First-principles data

With r2SCAN+U, we obtain for cubic EuIr2 [Fd-3m] a spin-wave bandwidth of 31 meV.
Calculations on AgIn3Te4 [P-4m2] with r2SCAN+rVV10 yield a mh* (ab plane) of 0.67 mₑ and a hole mass parallel to the c-axis of 0.28 mₑ.
Calculations on hexagonal FrPb(CO3)F [P-6m2] with DFT-r2SCAN yield a C–O nearest-neighbor distance of 1.29 Å, a Pb–F nearest-neighbor distance of 2.53 Å and a Fr–O nearest-neighbor distance of 3.14 Å.
With r2SCAN+rVV10 shifted to the HSE06 gap, we obtain for C16H6O8Zn2 [C2/c] a threshold energy for direct absorption of 1 per micrometer of 4.01 eV, a calculated E_onset − Eg of 0.04 eV, a threshold energy for direct absorption of 10 per micrometer of 4.06 eV, a linear absorption coefficient (direct transitions, 589 nm) of 0.00 per μm and an ideal PCE at 0.5 μm absorber thickness (direct transitions only) of 0.0 %.
With DFT-HSE06, we obtain for rhombohedral Tl2ScGaCl6 [R-3] a calculated min. direct gap of 3.64 eV, a calculated band gap with SOC of 3.46 eV and a calculated lowest direct bandgap including spin-orbit interaction of 3.52 eV.
With DFT-HSE06, we obtain for orthorhombic MgNiCoO4 [Imma] a calculated min. direct gap of 1.82 eV.
Calculations on Mg3Pd4Ag [R-3m] with DFT-r2SCAN yield an optical absorption per unit volume of a small spherical particle in water between 400 and 700 nm of 28 μm²/μm³ and an optical absorption per unit volume of a small spherical particle in water between 700 and 1350 nm of 4.8 μm²/μm³.
With DFT-r2SCAN, we obtain for tetragonal PrFeGe3 [I4mm] an Im ε_inter at ħω = 0.5 eV of 36, an Im ε_inter at ħω = 0.75 eV of 35, an Im ε_inter at ħω = 1 eV of 29, an Im ε_inter at ħω = 1.25 eV of 34, an Im ε_inter at ħω = 1.5 eV of 31 and an Im ε_inter at ħω = 2 eV of 26.